tetragonal Mg5GaSn (P4/mmm, tetragonal) was studied in GGA-PBEsol, where its density of states within about 0.2 eV of the Fermi level equals 0.301 states/eV per atom.